Simulation summary

We ran rev-vdW-DF2 on an adlayer of atomic H on Ni/Si-terminated NiSi(010) (axes b < a < c) (1.16 nm² cell) (remark: the surface itself rearranges; at best metastable in rev-vdW-DF2; may be far too high, as forms that rebuild the surface were set aside) and found that its electron work function at a surface coverage of 20.8 nm⁻² is 4.56 eV and its mean atoms-in-molecules (Bader) net charge per adsorbate at 20.8 per square nanometre is -0.42 e. When a pseudomorphic Mo film on Al(100) (3 monolayers) is calculated with r2SCAN+rVV10, the WF is 4.31 eV, the shortest distance between the first layer and substrate Al atoms is 2.75 angstrom, the magnitude of the topmost atomic layer's Hirshfeld magnetic moment per atom (spin only) is 0.00 μB and the surface d-band center vs. EF, top layer is 0.06 eV. When an unsupported (111) film with a thickness of 0.69 nm, made of cubic Al (aluminum) (Fm-3m) (3 monolayers) is calculated with PBEsol on rescaled r2SCAN geometries (remark: this method missed its lab check on elements' work functions), the work function Φ is 3.91 eV. When N-covered Mo5Si3(110) surface with Si termination (atomic N adlayer) (1.01 nm² surface supercell) is calculated with rev-vdW-DF2 (remark: the surface itself rearranges; lies above a mixture of thinner and denser layers in rev-vdW-DF2), the electron work function at a surface coverage of 9.9 nm⁻² is 5.08 eV, the mean atoms-in-molecules (Bader) net charge per adsorbate at 9.9 per square nanometre is -1.99 e, the electron work function at a surface coverage of 11.9 nm⁻² is 5.25 eV, the mean atoms-in-molecules (Bader) net charge per adsorbate at 11.9 per square nanometre is -2.02 e, the electron work function at a surface coverage of 13.9 nm⁻² is 5.36 eV and the mean atoms-in-molecules (Bader) net charge per adsorbate at 13.9 per square nanometre is -1.97 e. We ran PBEsol on rescaled r2SCAN geometries on a free-standing wire, 0.85 nm across and running along [010], of orthorhombic TiSi (titanium monosilicide) (Pnma) (14 atoms per unit cell, composition Ti7Si7) (remark: this method missed its lab check on elements' work functions) and found that its work function Φ is 3.87 eV. We ran PBEsol on rescaled r2SCAN geometries on an unsupported (110) film with a thickness of 2.9 nm, made of cubic Mo (molybdenum) (Im-3m) (thickness: 13 atomic layers, adsorbate: H (ordered, top side only), coverage: 7.1 atoms/nm²) (remark: this method missed its lab check on elements' work functions) and found that its average work function of the top and bottom surfaces is 4.66 eV. When a C6H8 (1,3-cyclohexadiene) adlayer on Ru(10-15) (1.69 nm² cell, chd: 1,3-cyclohexadiene) is calculated with rev-vdW-DF2, the electron work function at a surface coverage of 2.4 nm⁻² is 3.78 eV, the mean atoms-in-molecules (Bader) net charge per adsorbate at 2.4 per square nanometre is -0.35 e, the electron work function at a surface coverage of 3.0 nm⁻² is 3.64 eV and the mean atoms-in-molecules (Bader) net charge per adsorbate at 3.0 per square nanometre is -0.40 e. When pseudomorphic Cu on Mo(100) (1 monolayer) is calculated with r2SCAN+rVV10 (remark: the slab's magnetism may be an artefact), the WF is 4.81 eV, the shortest distance between the first layer and substrate Mo atoms is 2.62 angstrom, the atoms-in-molecules (AIM) charge per atom of the first layer is -0.29 e, the magnitude of the topmost atomic layer's Hirshfeld magnetic moment per atom (spin only) is 0.04 μB and the surface d-band center vs. EF, top layer is -2.47 eV. We ran rev-vdW-DF2 on one Ru atom on free-standing monolayer 1H-TaS2 with one S vacancy in the upper face (where it lands from above, in a periodic sheet of 47 atoms) and found that its WF, atom side is 5.88 eV. We ran rev-vdW-DF2 on a layer of surface-bound CH on a (110) slab of tetragonal MoSi2 terminated by both Mo and Si atoms (1.25 nm² surface supercell) (remark: the surface itself rearranges) and found that its electron work function at a surface coverage of 8.8 nm⁻² is 3.92 eV and its mean atoms-in-molecules (Bader) net charge per adsorbate at 8.8 per square nanometre is -1.48 e. We ran r2SCAN+rVV10 on one Zn atom on suspended graphene with a H-saturated double vacancy, each of its 4 edge atoms bearing one H (adsorption configuration, supercell of 74 atoms excluding the adatom) and found that its WF, atom side is 4.32 eV. We ran rev-vdW-DF2 on an adlayer of atomic H on Al/Ir-terminated IrAl(110) (1.02 nm² cell) and found that its electron work function at a surface coverage of 1.0 nm⁻² is 5.19 eV, its mean atoms-in-molecules (Bader) net charge per adsorbate at 1.0 per square nanometre is -0.11 e, its electron work function at a surface coverage of 3.9 nm⁻² is 5.05 eV, its mean atoms-in-molecules (Bader) net charge per adsorbate at 3.9 per square nanometre is -0.12 e, its electron work function at a surface coverage of 5.9 nm⁻² is 5.11 eV and its mean atoms-in-molecules (Bader) net charge per adsorbate at 5.9 per square nanometre is -0.14 e. When a free-standing wire, 1.73 nm across and running along [100], of cubic Al3Sc (scandium trialuminide) (Pm-3m) (56 atoms per unit cell, composition Al42Sc14) is calculated with RPBE on rescaled r2SCAN geometries (remark: this method missed its lab check on elements' work functions), the work function Φ is 3.66 eV. When an inhibitor layer of (dimethylamino)trimethylsilane (bound by SiMe3(NMe2) → SiC5H14N* + ½ H2) on bare W(110) (1.48 nm² cell, 0.7 molecules per nm²) is calculated with r2SCAN+rVV10, the Φ is 3.86 eV. When an unsupported (11-20) film with a thickness of 0.65 nm, made of hexagonal Pd2Si (palladium silicide) (P-62m) (10 atomic layers thick, different top and bottom surfaces, top Pd-terminated and truncated 0.44 Å above the next Pd layer down) is calculated with PBEsol on rescaled r2SCAN geometries (remark: this method missed its lab check on elements' work functions), the average work function of the top and bottom surfaces is 4.66 eV. We ran rev-vdW-DF2 on an adlayer of NH on Al-terminated NiAl(100) (1.0 nm² cell) (remark: the surface itself rearranges) and found that its electron work function at a surface coverage of 6.0 nm⁻² is 2.73 eV, its mean atoms-in-molecules (Bader) net charge per adsorbate at 6.0 per square nanometre is -1.67 e, its electron work function at a surface coverage of 8.0 nm⁻² is 2.63 eV, its mean atoms-in-molecules (Bader) net charge per adsorbate at 8.0 per square nanometre is -1.67 e, its electron work function at a surface coverage of 12.1 nm⁻² is 2.44 eV and its mean atoms-in-molecules (Bader) net charge per adsorbate at 12.1 per square nanometre is -1.66 e. When the iridium (111) surface with adsorbed NH3 (1.03 nm² surface supercell) is calculated with rev-vdW-DF2, the electron work function at a surface coverage of 7.8 nm⁻² is 2.35 eV and the mean atoms-in-molecules (Bader) net charge per adsorbate at 7.8 per square nanometre is 0.02 e. When an unsupported (111) film with a thickness of 1.43 nm, made of cubic Au (gold) (Fm-3m) (6 monolayers) is calculated with RPBE on rescaled r2SCAN geometries (remark: this method missed its lab check on elements' work functions), the work function Φ is 5.00 eV. We ran r2SCAN meta-GGA on an unsupported (100) film with a thickness of 1.04 nm, made of cubic RuAl (ruthenium aluminide) (Pm-3m) (7 atomic planes, Al termination on each side, ordered N adsorption on the top surface at 5.6 atoms nm⁻²) (remark: this method missed its lab check on elements' work functions) and found that its average work function of the top and bottom surfaces is 3.57 eV. When TiN(100) from a bare start, with 5.6 N per nm² substituted, each by 2 O (surface unit cell of 0.71 nm²) is calculated with RPBE//r2SCAN+rVV10 (remark: a rebuilt layer, which a real surface needn't reach), the Φ is 4.20 eV and the ΔWF vs. unmodified surface is 1.57 eV. We ran r2SCAN+rVV10 on a pseudomorphic Fe film on Pd(111) (2 monolayers) (remark: the slab's magnetism may be an artefact) and found that its WF is 4.37 eV, its shortest distance between the first layer and substrate Pd atoms is 2.58 angstrom, its atoms-in-molecules (AIM) charge per atom of the first layer is 0.31 e, its magnitude of the topmost atomic layer's Hirshfeld magnetic moment per atom (spin only) is 3.08 μB and its surface d-band center vs. EF, top layer is -1.36 eV. We ran rev-vdW-DF2 on W (single atom) / free-standing pristine 1L 1H-TaS2 (adsorption configuration, supercell of 48 atoms excluding the adatom) and found that its WF, atom side is 5.48 eV. We ran PBEsol on rescaled r2SCAN geometries on an unsupported (100) film with a thickness of 0.83 nm, made of orthorhombic IrSi (iridium monosilicide) (Pnma) (slab of 9 atomic layers cleaved to leave Si 1.00 Å above the underlying Ir plane on each face) (remark: this method missed its lab check on elements' work functions) and found that its work function Φ is 5.07 eV. When pseudomorphic Cu on Al(110) (2 monolayers) is calculated with r2SCAN+rVV10 (remark: two layers have merged into one denser, buckled layer), the WF is 4.62 eV, the shortest distance between the first layer and substrate Al atoms is 2.48 angstrom, the atoms-in-molecules (AIM) charge per atom of the first layer is -0.40 e, the magnitude of the topmost atomic layer's Hirshfeld magnetic moment per atom (spin only) is 0.00 μB and the surface d-band center vs. EF, top layer is -2.85 eV. When N-covered NiSi2(111) surface with Si termination (atomic N adlayer) (1.15 nm² surface supercell) is calculated with rev-vdW-DF2 (remark: the surface itself rearranges; lies above a mixture of thinner and denser layers in rev-vdW-DF2; may be far too high, as forms that rebuild the surface were set aside), the electron work function at a surface coverage of 3.5 nm⁻² is 5.12 eV, the mean atoms-in-molecules (Bader) net charge per adsorbate at 3.5 per square nanometre is -1.97 e, the electron work function at a surface coverage of 7.8 nm⁻² is 4.89 eV and the mean atoms-in-molecules (Bader) net charge per adsorbate at 7.8 per square nanometre is -2.07 e. When copper (111) surface, bare before adsorption, with 13.7 × 10¹⁴ S atoms/cm² adsorbed (surface unit cell of 0.66 nm²) is calculated with r2SCAN+rVV10 (remark: a rebuilt layer, which a real surface needn't reach; this method missed its lab check on level shifts), the Φ is 5.17 eV and the ΔWF vs. unmodified surface is 0.23 eV. We ran r2SCAN meta-GGA on an unsupported (100) film with a thickness of 1.14 nm, made of cubic Rh (rhodium) (Fm-3m) (thickness: 6 atomic layers, adsorbate: N (ordered, top side only), coverage: 6.9 atoms/nm²) (remark: this method missed its lab check on elements' work functions) and found that its average work function of the top and bottom surfaces is 5.24 eV. We ran r2SCAN+rVV10 on a pseudomorphic Ag film on Rh(110) (1 ML) (remark: the slab's magnetism may be an artefact) and found that its WF is 4.46 eV, its shortest distance between the first layer and substrate Rh atoms is 2.80 angstrom, its atoms-in-molecules (AIM) charge per atom of the first layer is 0.03 e, its magnitude of the topmost atomic layer's Hirshfeld magnetic moment per atom (spin only) is 0.00 μB and its surface d-band center vs. EF, top layer is -3.98 eV. When Cu adatom on free-standing graphene with a H-passivated six-atom pore (one ring missing), one H on each of the 6 rim atoms (adsorption configuration, supercell of 72 atoms excluding the adatom) is calculated with r2SCAN+rVV10, the WF, atom side is 4.16 eV. We ran r2SCAN+rVV10 on a pseudomorphic Al film on Rh(110) (2 monolayers) (remark: the slab's magnetism may be an artefact) and found that its WF is 4.50 eV, its shortest distance between the first layer and substrate Rh atoms is 2.54 angstrom, its atoms-in-molecules (AIM) charge per atom of the first layer is 1.72 e and its magnitude of the topmost atomic layer's Hirshfeld magnetic moment per atom (spin only) is 0.00 μB. When one Pd atom on free-standing monolayer 1H-TaS2 with one Ta vacancy (where it lands, in a periodic sheet of 47 atoms) is calculated with rev-vdW-DF2, the WF, atom side is 5.82 eV. When a pseudomorphic Al film on Ta(100) (3 monolayers) is calculated with r2SCAN+rVV10, the WF is 4.65 eV, the shortest distance between the first layer and substrate Ta atoms is 2.78 angstrom, the atoms-in-molecules (AIM) charge per atom of the first layer is 0.18 e and the magnitude of the topmost atomic layer's Hirshfeld magnetic moment per atom (spin only) is 0.00 μB.